formula & space group & functional & result \\
\hline
MnB$_{2}$O$_{4}$ & Pc, No. 7 & r²SCAN+U & maximum magnetic moment on an individual atom 4.14 Bohr magnetons; μ_0M_s 0.00 T; energetic preference for ferromagnetism over the lowest-lying alternative ordering -14.5 meV per magnetic atom \\
(211)-oriented B2 AuZn surface & Pm-3m, No. 221 & r2SCAN & electron work function 4.49 eV \\
AcAl2Si2 & I4/mmm & r2SCAN & B$_{0}$ 64 GPa \\
TlTaSe3 & P63mc & r²SCAN+rVV10 & mass density 7.70 g/cm3; atomisation energy per atom 4.47 eV/atom; electronic density of states at the Fermi level N(E$_{F}$) 0.134 per eV per atom \\